First-principles data

Q: What does r2SCAN ΔSCF give for a native oxygen interstitial in Ga1 In1 O4 Zn1 (space group P2/m) (Ga and Zn ordered in rows, charge 0, on the O site with 1 Ga at 1.94 Å and 3 In at 2.21 to 2.23 Å, atom: O with 1 O at 1.45 Å, 1 Ga at 1.90 Å and 1 In at 2.17 Å, part of the defect) (remark: such values missed their lab check)?
A: The core-level O 1s binding-energy shift (relative to the mean over O's sites in the perfect crystal) is 1.75 eV, the initial-state part of the O 1s shift (relative to the mean over O's sites in the perfect crystal) is 1.37 eV and the final-state (screening) part of the O 1s shift (relative to the mean over O's sites in the perfect crystal) is 0.38 eV.